Calculated properties

r2SCAN ΔSCF on r2SCAN+rVV10 geometries gives a surface Zr atom (bonded to 6 O, and to N of the adsorbate; 1.3 Å below the adsorbate-free surface's top heavy atom) beside intact adsorbed benzotriazole on surface-hydroxylated m-ZrO₂(-111) (4.5 OH_br/nm²) (coverage 0.75 per nm²) (remark: its lab check passed, but had no case like this; its calibration, in a metal, may not carry over; at best metastable, as a reacted form is lower; a bond of the surface opens; less sure for a transition metal in a compound) a binding energy Eb of the zirconium 3d5/2 level with respect to the vacuum level of the surface without adsorbates (calibrated to one measured line) of 186.34 eV.